First-principles data

formula & symmetry & functional & result \\
\hline
PdCu4Au & P21/m & r2SCAN meta-GGA & states at Fermi level with spin-orbit coupling 0.27 per eV per atom \\
Th2CF2 & P-3m1 & r2SCAN meta-GGA & states at Fermi level with spin-orbit coupling 0.28 per eV per atom \\
CuGePdPt & F$\bar{4}$3m, no. 216 & r2SCAN meta-GGA & states at Fermi level with spin-orbit coupling 0.46 per eV per atom \\
AuIn$_{3}$Mg$_{4}$ & P4/mmm, no. 123 & r2SCAN meta-GGA & states at Fermi level with spin-orbit coupling 0.37 per eV per atom \\
BiTe$_{3}$Zr$_{4}$ & Pmmn, no. 59 & r2SCAN+rVV10 & states at Fermi level with spin-orbit coupling 0.60 per eV per atom \\
Au$_{3}$In$_{4}$PtSr$_{2}$ & P$\bar{4}$m2, no. 115 & r2SCAN meta-GGA & states at Fermi level with spin-orbit coupling 0.45 per eV per atom \\
SrAl2SnSi & P3m1 & r2SCAN meta-GGA & states at Fermi level with spin-orbit coupling 0.16 per eV per atom \\
Al$_{5}$CrIr & P4/mmm, no. 123 & r2SCAN meta-GGA & states at Fermi level with spin-orbit coupling 0.36 per eV per atom; cohesive energy with spin-orbit coupling 4.41 eV/atom \\
Pt$_{3}$Sc$_{4}$Zn & R$\bar{3}$m, no. 166 & r2SCAN meta-GGA & states at Fermi level with spin-orbit coupling 0.63 per eV per atom; cohesive energy with spin-orbit coupling 5.21 eV/atom \\
AgBa$_{2}$CIr & P4/mmm, no. 123 & r2SCAN meta-GGA & states at Fermi level with spin-orbit coupling 0.46 per eV per atom \\
Ag$_{8}$AuPd$_{2}$ & C2/m, no. 12 & r2SCAN meta-GGA & states at Fermi level with spin-orbit coupling 0.28 per eV per atom \\
FeO$_{9}$Sn$_{2}$Sr$_{3}$ & P$\bar{3}$m1, no. 164 & r2SCAN+U & states at Fermi level with spin-orbit coupling 0.07 per eV per atom \\